Task: estimate the r2SCAN result for a (10$\bar{1}$2)-oriented SbSc$_{2}$Te surface [No. 194].
Answer: work function Φ 2.95 eV